formula; case; functional; remark; stable charge with the Fermi level at the VBM of amorphous Hf0.5Zr0.5O2 [e]; stable charge with the Fermi level at the CBM of amorphous Hf0.5Zr0.5O2 [e]
H-decorated O vacancy near the interface of amorphous Hf0.5Zr0.5O2 on amorphous SiO2; d_int = 1.2 Å (in a-Hf0.5Zr0.5O2, from interface #1); r²SCAN; "one site in one model; shallow levels aren't counted; the passivant doesn't stay bonded at the defect; includes a wider rearrangement of the stack"; 3; 1